With r²SCAN+rVV10, we obtain for lithium in an interstitial position (Li(i)) in orthorhombic Sb2S3 a Bader charge of the Li atom in charge state +1 of 0.88 e.